formula	system	functional	remark	²H quadrupole coupling constant C_Q [MHz]	EFG tensor asymmetry
a-InGaZnO$_4$ cooled at a rate of 3 × 10¹² K/s	H atom (neighbours Zn at 1.64 Å (which has 3 O), Zn at 1.76 Å (4 O); nearest O at 2.54 and 2.66 Å) at interstitial H (charge -1; as H on metal; nearest metals Zn at 1.6 Å, Zn at 1.8 Å, Ga at 2.8 Å, Ga at 3.0 Å and In at 3.1 Å)	HSE06 on r2SCAN geometries	such values missed their lab check, which had only other elements; a learned potential made the glass; usually not the lowest form at this charge	-0.043	0.84
amorphous In2O3	H atom (neighbours In at 2.00 Å (which has 5 O), In at 2.03 Å (4 O); nearest O at 2.47 and 2.49 Å) at interstitial H (charge -1; as H on metal; nearest metals In at 2.0 Å, In at 2.0 Å, In at 2.6 Å, In at 2.8 Å and In at 3.4 Å)	r2SCAN meta-GGA	such values missed their lab check, which had only other elements; a learned potential made the glass; usually not the lowest form at this charge	0.043	0.14
amorphous phase of In-Ga-Zn-O with 1:3:2 cation stoichiometry	H atom (neighbours Ga at 1.53 Å (which has 3 O); nearest O at 2.53 and 2.70 Å) at an O vacancy holding one H (charge -1; as H on metal; the missing O was bonded to 3 Ga; nearest metals Ga at 1.6 Å, Ga at 1.8 Å, Ga at 2.1 Å, Ga at 3.4 Å and Ga at 3.6 Å)	r2SCAN meta-GGA	such values missed their lab check, which had only other elements; a learned potential made the glass; metals trap two of the electrons, and in HSE06 such forms are almost never as stable as charge +1	0.084	0.02
amorphous phase of In-Ga-Zn-O with 1:1:4 cation stoichiometry	H atom (neighbours Ga at 1.74 Å (which has 4 O), Zn at 1.77 Å (3 O); nearest O at 2.52 and 2.77 Å) at an O vacancy holding one H (charge +1; as H on metal; the missing O was bonded to 1 In, 1 Ga and 2 Zn; nearest metals Ga at 1.9 Å, Zn at 2.0 Å, In at 2.5 Å, Zn at 2.6 Å and Zn at 3.3 Å)	HSE06 on r2SCAN geometries	such values missed their lab check, which had only other elements; a learned potential made the glass	0.047	0.65
amorphous phase of In-Ga-Zn-O with 3:1:1 cation stoichiometry	H atom (neighbours Zn at 1.66 Å (which has 4 O), In at 2.01 Å (5 O); nearest O at 2.66 and 2.69 Å) at an O vacancy holding one H (charge -1; as H on metal; the missing O was bonded to 2 In and 2 Zn; nearest metals Zn at 2.0 Å, In at 2.3 Å, In at 2.4 Å, Ga at 2.5 Å and Zn at 2.6 Å)	r2SCAN meta-GGA	such values missed their lab check, which had only other elements; a learned potential made the glass; it may ionize in a larger cell; metals trap two of the electrons, and in HSE06 such forms are almost never as stable as charge +1	0.045	0.56
amorphous GaZnO_x (Ga/Zn = 2/1)	H atom (of a hydroxyl; nearest O at 0.995 and 1.71 Å; its O has Zn at 1.95 Å (which has 4 O), Zn at 2.04 Å (2 O), Zn at 2.08 Å (5 O)) at interstitial H (charge -1; as a hydroxyl; nearest metals Zn at 2.4 Å, Zn at 2.5 Å, Zn at 2.6 Å, Zn at 2.8 Å and Ga at 2.8 Å)	HSE06 on r2SCAN geometries	such values missed their lab check, which had only other elements; a learned potential made the glass; metals trap two of the electrons, and in HSE06 such forms are almost never as stable as charge +1; includes a lasting rearrangement of the glass	0.207	0.01
amorphous phase of In-Ga-Zn-O with 2:2:1 cation stoichiometry	H atom (of a hydroxyl; nearest O at 0.967 and 2.38 Å; its O has Ga at 1.89 Å (which has 4 O), Zn at 2.15 Å (5 O)) at interstitial H (charge +1; as a hydroxyl; nearest metals Ga at 2.3 Å, Zn at 2.6 Å, Ga at 2.9 Å, In at 3.1 Å and Ga at 3.2 Å)	LAK on r2SCAN geometries	such values missed their lab check, which had only other elements; a learned potential made the glass; includes a lasting rearrangement of the glass	0.299	0.07
amorphous InGaO_x (In/Ga = 3/1)	H atom (of a hydroxyl; nearest O at 0.983 and 1.77 Å; its O has In at 2.10 Å (which has 4 O), In at 2.21 Å (6 O)) at interstitial H (charge -1; as a hydroxyl; nearest metals In at 2.6 Å, In at 2.8 Å, In at 2.8 Å, In at 2.9 Å and Ga at 3.0 Å)	HSE06 on r2SCAN geometries	such values missed their lab check, which had only other elements; a learned potential made the glass; the structure isn't a minimum in HSE06; it may ionize in a larger cell; metals trap two of the electrons, and in HSE06 such forms are almost never as stable as charge +1; includes a lasting rearrangement of the glass	0.237	0.06